Formula & Symmetry & System & Functional & Remark & Result \\
\hline
protolytic equilibrium [As(C$_4$H$_4$O$_6$)(OH)] ⇌ [As(C$_4$H$_3$O$_6$)(OH)]⁻ + H⁺ in aqueous medium & - & ligand, in any protonation state: L-tartrate & PBE0-D3(BJ)/SMD//B3LYP-D4 with no outer waters and a literature proton hydration energy & the same calculation in ωB97M-V/SMD missed its lab check; the method's mean absolute error on like measurements is 4.1 log units & pKa (25 °C) 3.3 \\
the first transition state in the aqueous cleavage of the Si-O bond of Si(OH)3-OH by F⁻ & - & 2 further explicit waters, etchant at 1 mol/L, associative path; at this point: Si-F forms & ωB97M-V/SMD//B3LYP-D4 & - & Wiberg bond index of the Si–O bond to the leaving group 0.71; charge of the central Si in Knizia's intrinsic atomic orbital scheme 1.90 e; leaving O atom charge (IAO) -0.93 e; bond order (Wiberg) of the nascent Si–F bond 0.25 \\
Mg-doped m-ZrO$_2$ (space group P21/c), 3.12 cat.% Mg, with 1.56% compensating and 1.56% uncompensated vacancies on the O sites & - & fully relaxed Zr$_{31}$MgO$_{62}$ supercell, one special quasi-random structure & r2SCAN+rVV10 & not checked against measurements & energy referenced to the polar Pca21 structure -27.2 meV per formula unit \\
ScN & Fm$\bar{3}$m, cubic & (110)[1$\bar{1}$0] shear loading, all other σ$_{ij}$ = 0 & PBEsol & past the first instability in r2SCAN & Cauchy shear stress at 7% shear strain 10.6 GPa; Cauchy shear stress at 10.5% shear strain 15.1 GPa; Cauchy shear stress at 14% shear strain 18.6 GPa; Cauchy shear stress at 17.5% shear strain 21.1 GPa; Cauchy shear stress at 21% shear strain 22.8 GPa; Cauchy shear stress at 24.5% shear strain 23.5 GPa \\
a-In–Ga–Zn–O with cation ratio In:Ga:Zn = 1:1:2 & - & metal with a share of the trapped electrons at interstitial H (charge -1; with two electrons trapped on metals) & r2SCAN ΔSCF & not checked against measurements; a learned potential made the glass; without the cell's charged background, about 0.2 eV higher per unit of positive charge; most sites may ionize in a larger cell; some sites aren't minima in HSE06; most sites include a lasting rearrangement of the glass; most sites are probably less stable than at charge +1 & In 3d XPS binding-energy shift from the element's average in the defect-free film (mean over 29 In-occupied sites) -0.51 eV; ΔE$_B$(In 3d) relative to the In average in the defect-free film (minimum of 29 In sites) -1.18 eV; In 3d core-level binding energy shift relative to the In average in the defect-free film (maximum over 29 sites where the atom is In) 0.01 eV; In 3d XPS binding-energy shift from the element's average in the defect-free film (mean over the 9 sites 3-fold coordinated by O) -0.41 eV; In 3d XPS binding-energy shift from the element's average in the defect-free film (mean over the 14 sites 4-fold coordinated by O) -0.51 eV; In 3d XPS binding-energy shift from the element's average in the defect-free film (mean over the 5 sites 5-fold coordinated by O) -0.63 eV \\
the reaction Ir(MeCp)(cod)* → Ir(cyclo[CH2CH2CHCHCH2CHCHCH])(MeCp)* + H* on Ir(100) & - & cod: 1,5-cyclooctadiene & harmonic transition-state theory on r2SCAN+rVV10//rev-vdW-DF2 & the same calculation in rev-vdW-DF2 missed its lab check on barriers & log10 of the forward rate constant in s⁻¹ at 200 °C 8.0; log10 of the forward rate constant in s⁻¹ at 300 °C 8.9; log10 of the forward rate constant in s⁻¹ at 400 °C 9.5; common logarithm of the reaction probability per molecule striking the surface from the gas at 300 °C 0.0 \\
initially bare rutile TiO2(110), after replacing 7.8 O per nm² by S & - & lateral cell area of 1.15 nm² & RPBE//r2SCAN+rVV10 & sensitive to the slab's thickness & ΔE$_{vac}$ vs. the unmodified surface (referenced to the potential deep in the slab) 0.63 eV \\
hydroxylated wurtzite ZnO(10-10), with 3.0 terminal OH, 3.0 bridging OH and 3.0 H2O per nm² & - & Cl atom (in Cl5Si2; bonded to Si; one of 5 alike) of the adsorbed product of the step O-H* + Si2Cl6 → O-Si(SiCl3)Cl2* + HCl (SiCl3 = trichlorosilyl), coverage 0.75 per nm² & HSE06 ΔSCF on r2SCAN+rVV10 geometries & its lab check passed, but had no case like this; the product may have lower forms & Cl 2p3/2 binding energy (referenced to the vacuum level of the adsorbate-free surface, calibrated to one measured line) 205.05 eV \\
bixbyite Y$_2$O$_3$ & - & F$_\text{O}$-Zr$_\text{Y}$ pair, charge -2, on the Y site with 6 O at 2.25 to 2.33 Å, atom: F with 4 Y at 2.30 to 2.41 Å and 5 O at 2.57 to 2.71 Å, part of the defect & HSE06 ΔSCF on r2SCAN geometries & such values missed their lab check, which had only other elements; the ground state's spin is unsure & F 1s XPS chemical shift vs. F on the O site (q = +1) -2.16 eV \\
antipolar o-Hf$_{0.5}$Zr$_{0.5}$O$_2$ (Pbca) with 3.12% Sr cation substitution compensated by 1.56% vacancies on the O sublattice & - & -3% biaxial strain relative to the polar phase's (001) plane, lowest-energy orientation for this phase, one Zr$_{16}$Hf$_{15}$SrO$_{63}$ SQS cell & r2SCAN+rVV10 & - & Sr effective coordination number 6.2; mean bond length around Sr 2.446 Å; Hf effective coordination number 6.7; mean bond length around Hf 2.121 Å; Zr effective coordination number 6.7; mean bond length around Zr 2.139 Å \\
α-cristobalite SiO$_2$(101) slab with 4.9 single Si–OH groups per square nanometer of surface & - & reaction O-H* + Ti(NEtMe)4 → O-Ti(NEtMe)3* + HNEtMe (first ligand exchange), periodic cell with a 1.63 nm² cross section & r2SCAN+rVV10 & not checked against measurements & adsorption energy E$_{ads}$ of the reactant (negative = exothermic) -1.22 eV; ΔE$_{rxn}$ (separated reactants → separated products) -1.46 eV; reaction energy ΔE at the best site sampled, with reactants and products at infinite separation -1.84 eV; E(adsorbed products before desorption) − E(separated reactants) -1.89 eV; ΔE$_{des}$ (gaseous product) 0.44 eV \\
aqueous conversion of [CeF2(OH)(H2O)5]⁺ (dodecahedral, singlet) to [CeF2(OH)(H2O)4]⁺ (capped trigonal prismatic, singlet) & - & balancing H2O in the liquid state & PBE0-D3(BJ)/SMD//B3LYP-D4 with no outer waters & not checked against measurements & standard Gibbs free energy change at 25 °C -6.2 kJ mol⁻¹ \\